Simulation summary

At the LAK with a full core hole on r²SCAN geometries level, an O atom (neighbours Ga at 1.82 Å (which has 4 O), Ga at 1.84 Å (5 O), Zn at 2.10 Å (4 O)) in InGaZnO4 with an amorphous structure (defect-free, quenched sample 2, 1 eV broadening, energy scale calibrated to ZnO's measured peak) (remark: not checked against measurements; a learned potential made the glass) shows an absolute height of the 1st of 3 peaks in the oxygen K-edge absorption spectrum of 1.34 Mb, an absolute height of the 2nd of 3 peaks in the oxygen K-edge absorption spectrum of 0.66 Mb and a maximum cross-section of the 3rd of 3 peaks in the O K-edge absorption spectrum of 0.47 Mb.